DFT results

Task: estimate the r2SCAN meta-GGA result for AgMg3La2 (space group Pmm2).
Answer: average volume per atom 27 A^3/atom

Task: estimate the r2SCAN+U result for PuScCaO6 (space group P-31c).
Answer: size of the spin moment per plutonium atom with spin-orbit interaction included 1.12 μB and total spin moment (SOC included) 0.96 μB per formula unit

Task: estimate the r2SCAN meta-GGA result for AgPd2Sr (space group R-3m).
Answer: reflectivity at 450 nm 53 %, reflectivity at 550 nm 56 %, reflectivity at 633 nm 58 % and reflectivity at 650 nm 58 %

Task: estimate the r2SCAN meta-GGA result for Al2Au3Mg2 (space group C2/m).
Answer: width of the hyperbolic frequency range 0.00 eV and ⟨ε_2^inter⟩ (800–2500 nm) 38

Q: What does r2SCAN+rVV10 give for AlSeCl (space group C2/m)?
A: The ΔE_f is -1.4 eV/atom.

Task: estimate the r2SCAN meta-GGA result for RuNi2W (space group P4/mmm).
Answer: imaginary part of the dielectric constant due to interband transitions at 0.5 eV 71, imaginary part of the dielectric constant due to interband transitions at 0.75 eV 54, imaginary part of the dielectric constant due to interband transitions at 1 eV 57, imaginary part of the dielectric constant due to interband transitions at 1.25 eV 71, imaginary part of the dielectric constant due to interband transitions at 1.5 eV 55 and imaginary part of the dielectric constant due to interband transitions at 2 eV 44

Q: What does r2SCAN meta-GGA give for IrMg3 (space group Pnma)?
A: The volume-specific absorption cross-section σ_abs/V of a small sphere in H₂O (400–700 nm) is 18 μm²/μm³ and the volume-specific absorption cross-section σ_abs/V of a small sphere in H₂O (700–1350 nm) is 5.6 μm²/μm³.

Task: estimate the r2SCAN+rVV10 shifted to the HSE06 gap result for ordered Sr0.375Ca0.625Te (space group R-3m).
Answer: calculated absorption onset relative to the band gap 0.96 eV, absorption threshold for vertical transitions at α = 10 μm⁻¹ 3.39 eV, α_direct at λ = 589 nm 0.00 per μm and maximum theoretical PV efficiency for a 0.5-micrometer-thick absorber (direct absorption only) 1.7 %

Q: What does r2SCAN+U+rVV10 give for FeF6 (space group C2/c)?
A: The electron density-of-states effective mass is 4.3 m0, the effective density of states for electrons at T = 300 K is 2.2e+20 per cm³, the splitting between the lowest CB and the next like-spin CB is 0.00 eV, the separation between the spin-up and spin-down conduction band minima is 1.15 eV, the hole effective mass is 40 m0 and the m_h* (DOS) is 21 m0.

Task: estimate the r2SCAN meta-GGA result for Al3Cu2PdZr3 (space group P-62m).
Answer: shear modulus 76.1 GPa, Young's modulus 193 GPa, Poisson's coefficient ν 0.27, ρ_calc 6.42 g/cm^3, bulk modulus 137 GPa and universal anisotropy index (5G_V/G_R + K_V/K_R − 6) 0.36

Task: estimate the r2SCAN meta-GGA result for U2Na2O7 (space group C2/m).
Answer: average volume per atom 15 A^3/atom

Task: estimate the r2SCAN meta-GGA result for GaMoGe (space group Fdd2).
Answer: reflectivity at 450 nm 42 %, reflectivity at 550 nm 50 %, reflectivity at 633 nm 50 % and reflectivity at 650 nm 51 %

Task: estimate the r2SCAN meta-GGA result for In7Pt4Ca3 (space group C2/m).
Answer: ρ × λ (worst axis) 28.9 ×10⁻¹⁶ Ω m²

Task: estimate the r2SCAN+rVV10 result for RbCH4 (space group Pnma).
Answer: DOS at the Fermi level 0.15 per eV per atom

Task: estimate the r2SCAN meta-GGA result for ZnAgLa (space group Imm2).
Answer: C44 14.5 GPa, C55 20.3 GPa and C66 14.5 GPa

Q: What does r2SCAN meta-GGA give for Pt2Y2Si3 (space group Cmcm)?
A: The ⟨ε_2^inter⟩ (800–2500 nm) is 22.